Simulation summary

When the (110) surface of ScAgZnAl in F-43m (4.5 Å film) is calculated with r2SCAN+SOC, the DOS within ~0.2 eV of E_F is 0.905 states/eV per atom.

We ran r²SCAN on an ordered In0.6Ga0.4As0.6Sb0.4(010) slab in Imm2 (4.3 Å slab) and found that its calculated energy band gap is 0.62 eV.

We ran r²SCAN on the point defect W_Sn in Ag2ZnSnS4 (AZTS) in I-42m (1 out of 4) and found that its lattice parameter a is 5.480 angstrom, its c-axis lattice parameter is 12.10 angstrom, its average of the 4 shortest interatomic distances from the doping site is 2.297 angstrom and its relative change in volume per atom is -0.977 %.

When YAgSe2 in P-421m is calculated with SCAN+rVV10 (remark: doubtful: it includes the strain energy of another functional's geometry), the ΔE_f is -1.40 eV per atom.